Calculated properties

| Formula | Symmetry | System | Theory | Result |
|---|---|---|---|---|
| HfZr2B6 | P-31m | neutral B vacancy, 27-atom cell | PBEsol | DOS near E_F (about ±0.4 eV) 0.197 states/eV per atom |
| tetragonal Ti₅Co₄Cu (110) surface | P4/mmm | 8.3 Å thick | PBEsol | DOS near E_F (about ±0.2 eV) 1.026 states/eV per atom; max. atomic spin moment m_s 0.000 Bohr magnetons |